[PET-OMat-S (machine-learned potential)] Bi1 Ga1 In2 Sb2 in Imm2, -4.5% uniaxial strain along [001]: energy difference ΔE with respect to the unstrained lattice = 7.134 meV per atom, σ (uniaxial, tension positive) = -1.388 GPa
[DFT-PBE] As1 Nb3 P2 in Imm2, +2% uniaxial strain along [100]: energy difference ΔE with respect to the unstrained lattice = 4.468 meV per atom, σ (uniaxial, tension positive) = 4.361 GPa
[PET-OMat-S (machine-learned potential)] Al3 As2 P1 in Imm2, +2% uniaxial strain along [100], other dimensions held: energy difference ΔE with respect to the unstrained lattice = 3.816 meV per atom, σ (uniaxial, tension positive) = 2.630 GPa
[PET-OMAD-S+D3(BJ) (machine-learned potential)] WMoS2Se2 in P-6m2, -1.5% biaxial strain in the (0001) plane: energy difference ΔE with respect to the unstrained lattice = 7.247 meV per atom, average in-plane stress (tensile positive) = -4.495 GPa
[SevenNet-0 (machine-learned potential)] Ir1 O8 Ru2 Ti1 in P2/m, +0.8% uniaxial strain along [100]: energy difference ΔE with respect to the unstrained lattice = 0.188 meV per atom, σ (uniaxial, tension positive) = 0.694 GPa
[SevenNet-l3i5 (machine-learned potential)] C1 Hf4 N4 Ti1 in R3m, -0.75% uniaxial strain along [11-20]: energy difference ΔE with respect to the unstrained lattice = 0.616 meV per atom, σ (uniaxial, tension positive) = -2.292 GPa
[SevenNet-0 (machine-learned potential)] K2 O6 Sb1 Ta1 in P4/mmm, +1% uniaxial strain along [110]: energy difference ΔE with respect to the unstrained lattice = 1.048 meV per atom, σ (uniaxial, tension positive) = 2.577 GPa
[optB88-vdW] cubic SrTiO3 in Pm-3m, -3% uniaxial strain along [001]: energy difference ΔE with respect to the unstrained lattice = 10.85 meV per atom, σ (uniaxial, tension positive) = -10.14 GPa